Computed values

TS3 (aqueous Y–O cleavage by HF2⁻, Y(OH)2(H2O)-OY(OH)2(H2O) cluster model of Y2O3) (3 further explicit waters, etchant at 1 mol/L, a path on which the metal first binds the new group; at this point: Y-O breaks) was studied in B3LYP-D4/C-PCM, where its Y-O distance (bond to the leaving group) equals 3.186 Å and its magnitude of the imaginary frequency equals 100 cm-1.